DFT results

According to DFT (r2SCAN), Y4SiTeS2 (P2/m) has an Im ε_inter at ħω = 3 eV of 6.4 and an Im ε_inter at ħω = 5 eV of 7.1.
At the DFT (r2SCAN) level, SrMg2In (P4/nmm, No. 129) shows an Im ε_inter at ħω = 3 eV of 5.1 and an Im ε_inter at ħω = 5 eV of 2.4.
According to DFT (r2SCAN), CaAu6Sn2 (P4/mmm, No. 123) has an Im ε_inter at ħω = 3 eV of 9.7 and an Im ε_inter at ħω = 5 eV of 4.7.
According to DFT (r2SCAN), CuAmOTe (P4/nmm, No. 129) has an Im ε_inter at ħω = 0.5 eV of 23, an Im ε_inter at ħω = 0.75 eV of 13, an Im ε_inter at ħω = 1 eV of 4.3, an Im ε_inter at ħω = 1.25 eV of 3.0, an Im ε_inter at ħω = 1.5 eV of 2.4 and an Im ε_inter at ħω = 2 eV of 0.42.
At the DFT (r2SCAN) level, Ca4PdAg2 (R-3m, No. 166) shows an Im ε_inter at ħω = 0.5 eV of 77, an Im ε_inter at ħω = 0.75 eV of 81, an Im ε_inter at ħω = 1 eV of 38, an Im ε_inter at ħω = 1.25 eV of 16, an Im ε_inter at ħω = 1.5 eV of 10 and an Im ε_inter at ħω = 2 eV of 7.5.
At the DFT (r2SCAN) level, Cu2Ag3 (C2/m, No. 12) shows an Im ε_inter at ħω = 0.5 eV of 19, an Im ε_inter at ħω = 0.75 eV of 7.4, an Im ε_inter at ħω = 1 eV of 6.4, an Im ε_inter at ħω = 1.25 eV of 3.7, an Im ε_inter at ħω = 1.5 eV of 2.1 and an Im ε_inter at ħω = 2 eV of 2.9.
According to DFT (r2SCAN), TaFeNiRu (Pmmm, No. 47) has an Im ε_inter at ħω = 0.5 eV of 32, an Im ε_inter at ħω = 0.75 eV of 29, an Im ε_inter at ħω = 1 eV of 29, an Im ε_inter at ħω = 1.25 eV of 33, an Im ε_inter at ħω = 1.5 eV of 31 and an Im ε_inter at ħω = 2 eV of 41.
At the DFT (r2SCAN) level, Sr2MgRh4Ga3 (P-4m2, No. 115) shows an Im ε_inter at ħω = 0.5 eV of 76, an Im ε_inter at ħω = 0.75 eV of 62, an Im ε_inter at ħω = 1 eV of 32, an Im ε_inter at ħω = 1.25 eV of 27, an Im ε_inter at ħω = 1.5 eV of 26 and an Im ε_inter at ħω = 2 eV of 18.
According to DFT (r2SCAN), Co3Ga (Pmmn) has an Im ε_inter at ħω = 0.5 eV of 67, an Im ε_inter at ħω = 0.75 eV of 48, an Im ε_inter at ħω = 1 eV of 39, an Im ε_inter at ħω = 1.25 eV of 35, an Im ε_inter at ħω = 1.5 eV of 33 and an Im ε_inter at ħω = 2 eV of 19.
According to DFT (r2SCAN), Sr2PtAu3Ge4 (P-4m2, No. 115) has an Im ε_inter at ħω = 0.5 eV of 56, an Im ε_inter at ħω = 0.75 eV of 38, an Im ε_inter at ħω = 1 eV of 30, an Im ε_inter at ħω = 1.25 eV of 24, an Im ε_inter at ħω = 1.5 eV of 14 and an Im ε_inter at ħω = 2 eV of 11.
According to DFT (r2SCAN), YZn3Ga2 (C2/m) has an Im ε_inter at ħω = 3 eV of 23 and an Im ε_inter at ħω = 5 eV of 7.1.
According to DFT (r2SCAN), Sr5Pt2Zn5 (C2/m, No. 12) has an Im ε_inter at ħω = 0.5 eV of 68, an Im ε_inter at ħω = 0.75 eV of 51, an Im ε_inter at ħω = 1 eV of 36, an Im ε_inter at ħω = 1.25 eV of 21, an Im ε_inter at ħω = 1.5 eV of 15 and an Im ε_inter at ħω = 2 eV of 8.9.
According to DFT (r2SCAN), ZrRhIrSn (F-43m, No. 216) has an Im ε_inter at ħω = 3 eV of 21 and an Im ε_inter at ħω = 5 eV of 14.
At the DFT (r2SCAN) level, LaYMgIn (F-43m, No. 216) shows an Im ε_inter at ħω = 0.5 eV of 8.6, an Im ε_inter at ħω = 0.75 eV of 43, an Im ε_inter at ħω = 1 eV of 31, an Im ε_inter at ħω = 1.25 eV of 32, an Im ε_inter at ħω = 1.5 eV of 27 and an Im ε_inter at ħω = 2 eV of 26.
According to DFT (r2SCAN), ScCd2Sn (P4/mmm, No. 123) has an Im ε_inter at ħω = 0.5 eV of 22, an Im ε_inter at ħω = 0.75 eV of 20, an Im ε_inter at ħω = 1 eV of 27, an Im ε_inter at ħω = 1.25 eV of 39, an Im ε_inter at ħω = 1.5 eV of 45 and an Im ε_inter at ħω = 2 eV of 25.
According to DFT (r2SCAN), Y3PtCu3 (Imm2) has an Im ε_inter at ħω = 3 eV of 10 and an Im ε_inter at ħω = 5 eV of 5.5.